amorphous Ga₂O₃ (a-Ga₂O₃), Ga atom (bonded to 4 O; 3.96 Å from the defect) at an O vacancy holding one H (charge -1; as H on metal; the missing O was bonded to 4 Ga; nearest metals Ga at 1.2 Å, Ga at 1.5 Å, Ga at 3.2 Å, Ga at 3.4 Å and Ga at 3.4 Å) by LAK on r²SCAN geometries (remark: such values missed their lab check; a learned potential made the glass; metals trap two of the electrons, and in HSE06 such forms are almost never as stable as charge +1) → quadrupole interaction constant C_Q of the ⁷¹Ga nucleus 13.4 MHz
reactant complex of the gas-phase abstraction Ru(cymene)(tmm) + OH → Ru(cyclo[C(C(CH3)2)CHCHC(CH3)CHCH])(tmm) + H2O, doublet; cymene: p-cymene, tmm: trimethylenemethane by PBE0-D3(BJ)//ωB97X-D3(BJ) (remark: not checked against measurements) → enthalpy change from the free reactants at 298 K -139.8 kJ/mol
near-interface V_Si in a SiO₂/Si₀.₇₅Ge₀.₂₅(001) stack (Si₀.₇₅Ge₀.₂₅ strained to Si), depth in Si₀.₇₅Ge₀.₂₅ = 3.3 Å relative to interface 2, first-shell neighbours 1×Ge, 3×Si by HSE06 hybrid DFT (remark: one site in one model) → net spin magnetic moment in charge state +1 1 Bohr magnetons, shortest Si-Si distance across the vacancy in charge state +1 2.63 Å, peak single-atom spin from Hirshfeld population analysis, on Si, in the +1 charge state 0.47 Bohr magnetons
the aqueous cleavage of the Ge-O bond of Ge(OH)3-OSiH3 (a cluster model of SiGe's oxide) by F⁻, 3 further explicit waters, etchant at 1 mol/L, associative path by r²SCAN-D4/SMD//B3LYP-D4 (remark: this method missed its lab check) → free energy of the pre-reaction complex with respect to the isolated reactants at 25 °C 1.7 kJ/mol, ΔG_TS1 relative to the sum of the isolated reactants (Ge–F bond making, T = 25 °C) 10.2 kJ/mol, ΔG(separated reactants → intermediate adduct) at 25 °C -2.1 kJ/mol, ΔG(isolated reactants → transition state 2) for cleavage of the Ge–O bond at 25 °C 40.8 kJ/mol, ΔG of the product complex vs. separated reactants (25 °C) 7.6 kJ/mol